First-principles data

[r²SCAN with spin-orbit coupling in second variation] TlCrS2 (R3m): r2SCAN magnetic anisotropy constant K = -0.01 MJ/m³, MCA energy per magnetic site at the r²SCAN level = -0.004 meV, μ_orb of the most magnetic atom (r2SCAN) = -0.022 μ_B
[r²SCAN with spin-orbit coupling in second variation] Mo₂Mn₄GaAl (R3̄m): r2SCAN magnetic anisotropy constant K = -0.02 MJ/m³, MCA energy per magnetic site at the r²SCAN level = -0.002 meV, μ_orb of the most magnetic atom (r2SCAN) = 0.007 μ_B